DFT results

| Formula | Symmetry | Case | Functional | Cell volume per atom [A^3/atom] |
|---|---|---|---|---|
| ordered MoS₀.₅Se₀.₅Te | P3m1 | (0001)-plane biaxial strain: +1.5% | PBE+D3(BJ) | 21 |
| FeCo₂Ni | P4/mmm | under uniaxial strain of -2% in the [100] direction | MEAM (force field) | 11 |
| AlB₃As₄ | Pmm2 | - | PBE+D3 | 20 |
| Y2Sc3N5 | C2/m | - | PBEsol | 12 |